Computed values

ReIr3 intermetallic [P63/mmc], (0001) face, slab: large
functional: BEEF-vdW, on RPBE's structures
O adsorption energy (BEEF-vdW): -0.51 eV
ΔE_CO* (BEEF-vdW): -1.90 eV
BEEF-vdW adsorption energy difference E_ads(O) − E_ads(CO): 1.40 eV

YPd2Cu6Au4 intermetallic [Immm], (001) face
functional: BEEF-vdW, on RPBE's structures
O adsorption energy (BEEF-vdW): 0.08 eV
ΔE_CO* (BEEF-vdW): -1.00 eV
BEEF-vdW adsorption energy difference E_ads(O) − E_ads(CO): 1.08 eV

Zr12Si8SeS3 (001) surface [P21/m]
functional: BEEF-vdW, on RPBE's structures
O adsorption energy (BEEF-vdW): -0.31 eV

Pt [Fm-3m], (111) surface
functional: BEEF-vdW, on RPBE's structures
O adsorption energy (BEEF-vdW): 1.34 eV
ΔE_CO* (BEEF-vdW): -1.49 eV
BEEF-vdW adsorption energy difference E_ads(O) − E_ads(CO): 2.83 eV

Ge2Ir3O10 (100) surface [Cmmm], slab: large
functional: BEEF-vdW, on RPBE's structures
O adsorption energy (BEEF-vdW): 3.56 eV
ΔE_OOH* (BEEF-vdW): 3.65 eV
BEEF-vdW adsorption energy difference E_ads(O) − E_ads(OOH): -0.09 eV

Sc2GeTe (10-14) surface [R-3m], slab: large
functional: BEEF-vdW, on RPBE's structures
O adsorption energy (BEEF-vdW): -1.09 eV

Pd3Pt3GeSb2 (11-21) surface [P-62m], slab: large
functional: BEEF-vdW, on RPBE's structures
remark: relaxed again to a volume 10% larger than its try's
O adsorption energy (BEEF-vdW): 1.27 eV
ΔE_OH* (BEEF-vdW): 0.11 eV
BEEF-vdW adsorption energy difference E_ads(O) − E_ads(OH): 1.16 eV

Fe3Pt5Al intermetallic [C2], (001) face, slab: large
functional: BEEF-vdW, on RPBE's structures
O adsorption energy (BEEF-vdW): 0.77 eV

manganese arsenide (MnAs) [Fm-3m], (100) face, slab: large
functional: BEEF-vdW, on RPBE's structures
O adsorption energy (BEEF-vdW): 1.13 eV